{"compound": "freestanding (-111)-oriented monoclinic ZrO2 (P21/c) thin film with a thickness of 4 cation layers", "system": "unpassivated", "method": "HSE06 on r2SCAN+rVV10 geometries", "remark": "not checked against measurements; the k-mesh can miss a band edge", "electron affinity E_vac − E_C (bulk E_C, avg. of both faces) [eV]": 2.63}
{"compound": "slab model of the orthorhombic Pca21 HfO2 (011) surface (free-standing, 8 cation layers)", "system": "polar axis [001], coverage of 2 H2O per 37 Å² on each face, with 1 H⁺ per 37 Å² shifted from the positive face to the negative face", "method": "one-shot HSE06 on r2SCAN+rVV10 orbitals and geometries", "remark": "not checked against measurements; sensitive to the arrangement of H; the k-mesh can miss a band edge", "electron affinity χ of the positively poled surface, referenced to the bulk conduction band minimum [eV]": 1.93, "electron affinity (EA) based on the bulk conduction band edge, on the face with negative polarisation charge [eV]": 0.55}